We ran r2SCAN + harmonic transition-state theory on near-interface N vacancy in Al2O3/GaN(0001) (4.1 Å into the GaN from interface 1, the Ga face, (0001), of GaN against Al2O3, total charge +1, reaction: the N vacancy + H2 → 2 H on its cations) (remark: one path at one site in one model; the H2 is bound to the site; only H's modes are counted; no tunnelling; not checked against measurements) and found that its k_r,H/k_r,D at 125 °C is 1.3 and its k_r,H/k_r,D at 400 °C is 1.3.